Simulation summary

crystal	symmetry	system	method	result
Zn3SeS2	Cc	(010) surface	DFT-r2SCAN	adsorption energy of whole H2 in r2SCAN -0.06 eV
CuPd2Zr	Pmmn	-	DFT-r2SCAN	formation energy -0.61 eV/atom
Pb15AgTe24	P1	-	r2SCAN+rVV10	density 7.79 g/cm³; energy above competing phases 82 meV/atom; cohesive energy 3.03 eV/atom; states at Fermi level 0.26 per eV per atom
RhMn2Te6	P-31m	-	DFT-r2SCAN	volume 26.6 Å³/atom
Zn2Pd2Sr	I4/mmm	(110) surface plane	DFT-r2SCAN	surface energy 0.98 J/m2
GaAgSeS	Cc	-	r2SCAN+rVV10	bulk modulus 61 GPa
AgTmSi	P-62m	(11-21) surface plane	DFT-r2SCAN	adsorption energy of whole N2 in r2SCAN -0.93 eV
Ga2SiSe	I-42d	C in an interstitial position	r2SCAN, against HSE06's band edges	defect's donor level, below the conduction-band bottom 0.89 eV; defect's acceptor level, above the valence-band top 0.93 eV; defect's deepest level, from the nearer band edge 0.87 eV
InGd3Si	I4/mcm	-	DFT-r2SCAN	density 7.63 g/cm³; energy above competing phases 27 meV/atom; cohesive energy 4.46 eV/atom; states at Fermi level 0.47 per eV per atom
BiAg3Se4	C2/m	-	DFT-HSE06	computed band gap 0.00 eV
ZrCoBC	P4/nmm	(001) surface	DFT-r2SCAN	surface energy 1.95 J/m2
InAg5Mg4	P4/mmm	(001) surface plane	DFT-r2SCAN	surface energy 0.93 J/m2